{"formula": "Ga5In2Sb7", "sg": "R3m, No. 160", "case": "neutral V_In (site 2 of 2), 42-atom simulation cell, with respect to the elemental phases", "xc": "PBEsol", "E_f [eV]": 1.36}
{"formula": "Nb5W", "sg": "Cmmm, No. 65", "case": "neutral V_Nb (next to 12 Nb and 2 W), in the niobium-rich limit, using a cell of 24 atoms", "xc": "r2SCAN+D3(BJ)-ATM", "E_f [eV]": 3.61}